Q: What does DFT-r2SCAN give for Th3Ge2 (P4/mbm)?
A: The unit-cell parameter a is 7.997 angstrom, the lattice constant c is 4.165 angstrom, the mass per unit volume is 10.49 g/cm³ and the average nearest-neighbor distance ⟨dNN⟩ is 2.969 angstrom.
When it is measured, a = 7.97, c = 4.17 Å (tetragonal) and the density is 10.48 g/cm³ (tetragonal).

Task: estimate the DFT-PBE result for Fe₃Co (Cmmm) (+3% strain along [010], no Poisson relaxation).
Answer: magnetization M 2.35 Bohr magnetons per atom
In experiments on unstrained Fe3Co (phase not stated), the saturation moment per atom is 2.5 μB (approximate peak value of Fe-Co alloys near this composition).

Task: estimate the DFT-PBEsol result for Mg₂SeSO₈ (Amm2).
Answer: average electron effective mass 0.68 m0

Task: estimate the DFT-r2SCAN result for PbGeO₂ (P4/nmm).
Answer: computed band gap 1.53 eV

Task: estimate the DFT-PBE result for CdAg₂Sn (Fm3̄m) (remark: without LO-TO splitting).
Answer: highest phonon wavenumber at q = 0 (without LO–TO splitting) 105 cm^-1

Q: What does SevenNet-0 (machine-learned potential) give for ordered SrZr₀.₅Ti₀.₅O₃ (P4/mmm)?
A: The ΔHf is -3.18 eV per atom.

Task: estimate the DFT-PBE result for PbSc₂B₂Se₇ (R32) (remark: doubtful).
Answer: hole conductivity effective mass (directional harmonic mean) 1.295 m0

Task: estimate the LAK result for ordered Nb₀.₅Ta₀.₅C (R3̄m).
Answer: computed band gap 0.00 eV

Q: What does r2SCAN+rVV10 give for lanthanum yttrium oxide (LaYO₃) (P3m1)?
A: The ΔHf is -3.85 eV per atom.

Q: What does PET-OMat-S (machine-learned potential) give for ScBiFe₂O₆ (R3)?
A: The min. optical phonon freq. at Γ (imag. as negative) is 122.1 cm^-1.

Task: estimate the RPBE result for Ni₄TiGeO₈ (F4̄3m) (remark: not the ground state).
Answer: magnetization M 0.57 Bohr magnetons per atom

Task: estimate the DFT-PBE result for Na2NiTiO4 (P2/m) (-0.75% biaxial strain in the (100) plane).
Answer: mean atomic volume 10.6 Å³/atom

Q: What does DFT (LDA) give for niobium phosphide (NbP) (I4₁md) (-4.5% isotropic strain within the (100) plane)?
A: The E_strained − E_unstrained is 67.14 meV/atom and the mean in-plane stress σ∥ (positive = tensile) is -16.25 GPa.

Q: What does PBE+D3(BJ) give for aurivilliusite (Hg₂OI)?
A: The min. O–1NN distance is 2.140 angstrom and the first-shell O bond distance (max.) is 2.168 angstrom.

Q: What does DFT-r2SCAN give for Pb₂FeNbO₆ (P4/mmm)?
A: The magnetization M is 0.48 Bohr magnetons per atom.

Task: estimate the HSE06@PBE result for ordered Sn₀.₅Ge₀.₅O₂ (Cmmm) (+2.25% shear deformation between [100] and [001]).
Answer: computed band gap 2.77 eV